Computed values

r2SCAN+U gives pyrochlore Gd2Mn2O7 an E_VBM − E_VBM(opposite spin) of 0.25 eV and an opposite-spin conduction band edge above the CBM of 1.50 eV.
r2SCAN+U gives Bi17W3O34 (P1) an E_VBM − E_VBM(opposite spin) of 1.07 eV and an opposite-spin conduction band edge above the CBM of 0.01 eV.
r2SCAN+U gives NiFe2V3(PO4)6 (P1) an E_VBM − E_VBM(opposite spin) of 0.47 eV and an opposite-spin conduction band edge above the CBM of 0.00 eV.
r2SCAN+U gives Cu2InF6 (Pnnm) an E_VBM − E_VBM(opposite spin) of 1.98 eV and an opposite-spin conduction band edge above the CBM of 0.77 eV.